DFT results

LiSr2Mg2AlN4 (space group P21/c) / r²SCAN / cell volume per atom 13.6 Å³/atom
tetragonal GaZnPt2 (space group I4/mmm) / r²SCAN / cell volume per atom 14.4 Å³/atom
orthorhombic MoWMg2N4 (space group Pmmn) / r²SCAN / enthalpy of formation -1.07 eV per atom
orthorhombic MgCa2TeSe2 (space group Immm), (010)-oriented surface / r2SCAN+rVV10 / γ_surf 0.62 J/m²
triclinic TeSe (space group P1) / HSE06 / theoretical minimum direct energy gap 1.09 eV [experimental value: Se0.5Te0.5 (alloy, P3121): optical gap = 0.75 eV (approximate, nominal composition, optical absorption)]
orthorhombic lanthanum yttriate (space group Pnma) / r²SCAN / bulk modulus 144 GPa
cubic SnGe4Si3 (space group P-43m) / HSE06 / theoretical minimum direct energy gap 0.78 eV / theoretical SOC-corrected band gap 0.67 eV
orthorhombic Al4Ga2Zn8Ni13FeTi2 (space group Amm2) / r²SCAN / shear modulus 49 GPa / Young's modulus 132 GPa
Mg2V2O7 (space group P21/c) / HSE06 / theoretical VBM–CBM gap 4.23 eV
BaTh10MgP12 (space group P63/mmc) / r²SCAN / E_surf for the lowest-energy termination of the most easily formed face 0.81 J/m² / work function Φ for the most stable facet and termination 3.23 eV
triclinic Ba3Ni6V2O24As4 (space group P1), neutral nickel vacancy, Ni-rich / r2SCAN+U / energy of formation 5.15 eV
tetragonal In2SrGeN4 (space group I-42m) / r2SCAN+rVV10 / shear modulus 53 GPa / Young's modulus 138 GPa
nickeline (nickel monoarsenide) / PBEsol / ρ 8.00 g/cc / formation energy ΔEcp relative to the most competing phases 7 meV per atom / DOS at EF 0.55 per eV per atom [experimental value: density = 7.5 g/cm³ (niccolite, specific gravity of natural mineral)]
orthorhombic MoGeSi (space group Cmcm), (001)-oriented surface / RPBE / RPBE-calculated hydrogen adsorption energy ΔE_H* -0.10 eV / ΔE_CO* (RPBE) -1.65 eV / difference in adsorption energy (H minus CO) calculated with the RPBE functional 1.55 eV
monoclinic Sn2Cu6SiS9 (space group C2) / HSE06 / theoretical VBM–CBM gap 0.98 eV
h-BN-type zinc monoxide / r²SCAN / bulk modulus 155 GPa [experimental value: ZnO (P63mc): bulk modulus = 139.4 GPa (adiabatic)]